Simulation summary

HSE06 (partly with r²SCAN force constants) + T-matrix run on zinc-blende Ge0.5Si0.5, hafnium dopant on a silicon site, modeled as ordered, uncharged defect (remark: not checked against measurements; from a small supercell, whose images affect the defect strongly; the real, disordered material conducts heat much less well) finished: resonance frequency for phonon scattering = 1.7 THz
PBEsol (partly with r²SCAN force constants) + T-matrix run on α-Al2O3 (space group R-3c), Ba on Al's site, charge -1, Ba relaxed off the site (remark: not checked against measurements; the defect's scattering is probably a little low; a weak resonance can come from the cell's size) finished: resonance frequency for phonon scattering = 3.7 THz